formula & symmetry & case & method & magnetic moment [μB per atom] \\
\hline
TaCrTe4 & P2/m & spins ferromagnetic & LDA (VWN) & 0.41 \\
Cr4SrO7 & C2/c & - & r²SCAN & 1.00 \\
Ni2Pd & Immm & +1.5% uniaxial strain along [001] & GGA-PBEsol & 0.58 \\
CrN & I4/mmm & -1.2% biaxial strain in the (001) plane & GGA-PBEsol & 0.00 \\